| formula | case | functional | remark | result |
|---|---|---|---|---|
| inward diffusion of N at the ferromagnetic Co(0001) surface | the most weakly bound atom of an adsorbed layer of 10.5 N atoms/nm² (5 per cell), with the others left on the surface, from its most stable site up to 2.15 Å deep to that 2.15 to 4.3 Å deep | BEEF-vdW on rescaled rev-vdW-DF2 geometries | not checked against measurements; metastable, as a structure with another adatom moved lies lower | overall barrier (without zero-point energy) 1.29 eV |
| ferroelectric o-phase (Pca21) HfO2 (111) layer between two grounded Re (0001) contacts | 6 cation planes thick, hcp Re strained to fit the film, abrupt single-domain model, polarization counted from cubic fluorite, planes counted from the interface that the polarization points away from | r²SCAN+rVV10 | not checked against measurements | out-of-plane polar cation-anion offset in cation plane 1 0.15 Å; out-of-plane polar cation-anion offset in cation plane 2 0.18 Å; out-of-plane polar cation-anion offset in cation plane 3 0.18 Å; out-of-plane polar cation-anion offset in cation plane 4 0.18 Å; out-of-plane polar cation-anion offset in cation plane 5 0.17 Å; out-of-plane polar cation-anion offset in cation plane 6 0.24 Å |